With transition-state theory on ωB97M-V//r2SCAN+rVV10, we obtain for the reaction O-H* + Hf(OiPr)4 → O-Hf(OiPr)3* + iPrOH (Hf(OiPr)4 = tetraisopropoxohafnium) on methylated a-SiO2 (SiOCH model) with 2.8 Si-CH3 and 1.4 OH per nm² (A = 1.45 nm², P = 10 Pa) (remark: r2SCAN+rVV10 missed its lab check on sticking probabilities; one patch of a glass that a learned potential made; the slab may have a lower form) a Arrhenius activation energy of the reaction from the adsorbed state (250 °C) of 0.20 eV, a log10 of the rate constant of the reaction from the adsorbed state in s⁻¹ (250 °C) of 11.1, a log10 of the reverse rate constant in s⁻¹ (250 °C) of 6.7 and a log10 of the reaction probability per collision (250 °C) of 0.0.